DFT results

r²SCAN+rVV10 run on amorphous Al₂O₃ with 7.2 OH/nm², band of the antisymmetric Si-C stretch of CH3 bonded to Si (mixed with the rock of CH3 bonded to Si; 2 modes per cell) at the reacting site after the step O-H* + SiMe3(NMe2) → O-SiMe3* + HNMe2, 1.1 nm² cell (remark: not checked against measurements; one small patch, and a learned potential made the glass; the product may have lower forms) finished: infrared intensity (per cell, field normal to the surface) = 1.7 km/mol
rev-vdW-DF2 run on hydroxylated (001) face of monoclinic-phase HfO₂ with bridge-bonded OH at an areal density of 7.6 nm⁻², band of the bend of OH bonded to two Hf (the 3rd highest in wavenumber of 3 such; 2 modes per cell) at the reacting site before the step O-H* + SiMe3(NMe2) → O-SiMe3* + HNMe2, 1.1 nm² cell (remark: not checked against measurements; less sure, as it couples to atoms that were held) finished: infrared intensity (per cell, field normal to the surface) = 36 km/mol
DFT-PBEsol run on amorphous SiO2 with 4.1 OH per nm², band of the O-H stretch of hydrogen-bonded OH bonded to Si (one mode per cell) at the reacting site after the step O-H* + O-SiMe2(NMe2)* → (O)2SiMe2* + HNMe2 (earlier: SiMe2(NMe2)2 binds at O-H and loses NMe2 as HNMe2), 1.5 nm² cell (remark: not checked against measurements; one small patch, and a learned potential made the glass; the product may have lower forms) finished: infrared intensity (per cell, field normal to the surface) = 5.4 km/mol
DFT-PBEsol run on clean Si0.25Ge0.75(001)-2×1, band of the Si-H stretch of SiH3 bonded to Si (the lower in wavenumber of 2 such; one mode per cell) at the reacting site after the step Si2H6(g) → Si2H5* + H* (at the two atoms of one dimer (bare Si and bare Si)), 2.5 nm² cell (remark: not checked against measurements; the product may have lower forms) finished: infrared intensity (per cell, field normal to the surface) = 63 km/mol
rev-vdW-DF2 run on p(2×2) buckled-dimer reconstruction of clean Si(100), band of the symmetric C-H stretch of CH3 bonded to N (2 modes per cell) at the reacting site after the step SiMe3(NMe2) → SiMe3* + NMe2*, 1.2 nm² cell (remark: not checked against measurements; the product may have lower forms) finished: infrared intensity (per cell, field normal to the surface) = 17 km/mol
rev-vdW-DF2 run on (0001)-oriented β-Si₃N₄ with 6.0 NH₂ and 6.0 NH surface species per nm², band of the antisymmetric N-C stretch of CH3 bonded to N (mixed with the skeletal bend at Hf bonded to five N; rock of CH3 bonded to N; 2 modes per cell) at the reacting site after the step N-H* + Hf(NMe2)4 → N-Hf(NMe2)3* + HNMe2, 1.5 nm² cell (remark: not checked against measurements; the product may have lower forms) finished: infrared intensity (per cell, field normal to the surface) = 12 km/mol
r²SCAN+rVV10 run on otherwise hydrogen-terminated Ge(110) surface, band of the Si-H stretch of SiH3 bonded to Ge (one mode per cell) at the reacting site before the step SiH3* → SiH* + H2(g) (at two bonded surface atoms (Ge-SiH3 and Ge-H)), 1.4 nm² cell (remark: not checked against measurements; this method's intensities are noisy on Si and Ge, and weak ones by twofold or more) finished: infrared intensity (per cell, field normal to the surface) = 0.0 km/mol
DFT-PBEsol run on NH₂/H-terminated AlN(101̄0) (one NH₂ on each surface Al, one H on each surface N), band of the bend of NH bonded to three Al (the 3rd highest in wavenumber of 4 such; one mode per cell) at the reacting site after the step N-H* + SiMe3(NMe2) → N-SiMe3* + HNMe2, 0.9 nm² cell (remark: not checked against measurements; the product may have lower forms) finished: infrared intensity (per cell, field normal to the surface) = 8.0 km/mol
DFT-PBEsol run on hydroxylated bixbyite In₂O₃(111) slab carrying 3.4 bridge-bonded OH per nm², band of the O-H stretch of OH bonded to two In (one mode per cell) at the reacting site before the step O-H* + SiMe3(NMe2) → O-SiMe3* + HNMe2, 1.8 nm² cell (remark: not checked against measurements; rough, from few k-points) finished: infrared intensity (per cell, summed over both in-plane directions) = 0.4 km/mol
r²SCAN+rVV10 run on otherwise H-covered 4H-SiC(000-1) with bilayer steps, band of the Si-H stretch of SiH3 bonded to Si (the lower in wavenumber of 2 such; one mode per cell) at the reacting site after the step SiH4(g) → SiH3* + H* (at an atom of a step's edge and the lower terrace's nearest (bare Si and bare C); with very narrow terraces), 2.6 nm² cell (remark: not checked against measurements; the product may have lower forms) finished: infrared intensity (per cell, field normal to the surface) = 51 km/mol